compound  symmetry  case  functional  E_surf [J m⁻²]
(021) Ni4 Sc1 Si1 surface  Cccm, No. 66  spin polarisation off  r2SCAN meta-GGA  2.1
(001) Ge1 Nb2 Te4 surface  P2/m, No. 10  -  r²SCAN+rVV10  0.2
(11-20) 3R-molybdenum sulfoselenide surface  -  -  r²SCAN+rVV10  2.0
(012) C3 F4 surface  Pbcn, No. 60  -  r²SCAN+rVV10  0.2